Simulation summary

diamond cubic Si in Fd-3m, Pt on Si's site next to Zn on Si's site, charge -1, spin 1/2, about Cs symmetry, nucleus: Si with 4 Si at 2.35 to 2.36 Å, 5.9 Å from the atom with the most spin, mean of 2 alike; PBEsol on HSE06 geometries (remark: sensitive to the k-mesh; the isotropic part lacks core polarization); isotropic ²⁹Si hyperfine coupling a -19.9 MHz; axial ²⁹Si hyperfine coupling b (A∥ = a + 2b) -1.56 MHz
polar Pca2₁ phase of ZrO₂ with 3.12 cat.% Sr and 6.25 cat.% Ta, no applied stress, one quasirandom Zr₂₉Ta₂SrO₆₄ supercell, lowest-energy route found for polarity inversion of 32 f.u., path unconstrained; LDA (remark: not checked against measurements); switching barrier 28.2 meV per formula unit
beta-Ga2O3 in C2/m, S on O's site next to interstitial H, on the O site with 3 Ga neighbours at a mean 1.91 Å, net spin 1 μB at charge +2 and 0 μB at charge +1; HSE06 (remark: one charge is never the lowest (negative U); the pair isn't bound at some charges; such values missed their lab check); emission width at 0 K (electron capture at charge +2) 0.57 eV
polar orthorhombic (Pca21) Hf0.5Zr0.5O2 with Gd on 12.5% of the cation sites and F on 6.25% of the anion sites, stress-free, one quasi-random Hf14Zr14Gd4O60F4 cell; r2SCAN (remark: not checked against measurements; 4f levels left out); calculated band gap (counting any defect levels) 4.55 eV
amorphous In-Ga-Zn oxide (In:Ga:Zn = 1:3:6), Zn atom (bonded to 4 O; 2.70 Å from the defect) at interstitial H (charge -1; as a hydroxyl; nearest metals Zn at 2.6 Å, Zn at 2.7 Å, Zn at 2.9 Å, Ga at 3.0 Å and In at 3.2 Å); LAK on r²SCAN geometries (remark: such values missed their lab check; a learned potential made the glass; it may ionize in a larger cell; metals trap two of the electrons, and in HSE06 such forms are almost never as stable as charge +1); quadrupole coupling C_Q of ⁶⁷Zn -11.1 MHz
gaseous Mn(NH2)(CO)3, name: amidotricarbonylmanganese; ωB97X-D3(BJ); zero-point energy 1.401 eV
wurtzite GaN in P63mc, Mn on Ga's site next to interstitial Be, in its lowest form at each charge; HSE06 (remark: the pair may not be bound; not checked against measurements); transition level above the valence band top at a hydrostatic volume change of -1.5% (+3/+2) 0.064 eV; transition level above the valence band top at a hydrostatic volume change of +1.5% (+3/+2) 0.050 eV; transition level above the valence band top at -2% biaxial strain in the (001) plane (+3/+2) 0.066 eV; transition level above the valence band top at -1% strain under uniaxial stress along [100] in the most favourable orientation (+3/+2) 0.059 eV; transition level above the valence band top at +1% strain under uniaxial stress along [100] in the most favourable orientation (+3/+2) 0.037 eV
the reaction H2* → 2 H* on Al-terminated D023-ZrAl3(110); RPBE//rev-vdW-DF2 (remark: DFT didn't follow the whole path); activation barrier from the adsorbed reactant 0.65 eV; energy of the transition state relative to the gas-phase reactant 0.66 eV
TS1 for aqueous NH₃-assisted Si–O hydrolysis of the SiO₂ model cluster Si(OSiH₃)₃-OSiH₃, 3 further explicit waters, etchant at 1 mol/L, associative path; at this point: Si-O forms and H transfer; ωB97M-V/SMD//B3LYP-D4; Si-O Wiberg bond order (bond to the leaving group) 0.72; intrinsic atomic orbital charge on the central Si 1.88 e; intrinsic atomic orbital charge on the leaving O -1.00 e; Si-O Wiberg bond order (forming bond) 0.24
one excess Ni atom in organosilicate low-k dielectric (SiCOH) with 1/4 of bridges as CH₂, q = +1, cell-to-cell mean; PBEsol on r²SCAN geometries (remark: not checked against measurements; the glass is a bond-switching model; an electronic state is unsure); barrier to migrate 10 Å from its lowest site 0.92 eV
bare Ru(0001), band of the symmetric W-F stretch of F bonded to W (one mode per cell) at the reacting site after the step WF5* → WF4* + F* (earlier: WF6 dissociates at its bond to F), 1.0 nm² cell; rev-vdW-DF2 (remark: such values missed their lab check in r2SCAN+rVV10; the product may have lower forms); harmonic wavenumber 670 cm-1
β-Si₃N₄(0001) with 6.0 NH₂/nm² and 6.0 NH/nm², band of the Hf-N stretch of NH2 bonded to Hf and N (mixed with the symmetric Hf-N stretch of NH2 bonded to Hf and Si; one mode per cell) at the reacting site after the step N-HfCl3* + N2H4 → N-HfCl2(NHNH2)* + HCl (earlier: HfCl4 binds at N-H and loses Cl as HCl), cell covering 1.5 square nanometres; PBEsol (remark: such values missed their lab check in r2SCAN+rVV10; the product may have lower forms; less sure, as it couples to atoms that were held); harmonic wavenumber 319 cm-1